{"formula": "Mn2Ti3O8", "sg": "P4_332, #212", "xc": "HSE", "net spin moment [Bohr magnetons per atom]": 0.00}
{"formula": "SrIn2O4 (strontium indate)", "sg": "Pnma, #62", "xc": "r2SCAN+rVV10", "net spin moment [Bohr magnetons per atom]": 0.00}
{"formula": "Zr2MoIn", "sg": "P4/mmm", "xc": "r²SCAN", "net spin moment [Bohr magnetons per atom]": 0.00}
{"formula": "tungsten aluminum boride MAB phase", "xc": "r²SCAN", "net spin moment [Bohr magnetons per atom]": 0.00}